[r²SCAN] LaTaN2O (Ima2): volume = 13.3 Å³/atom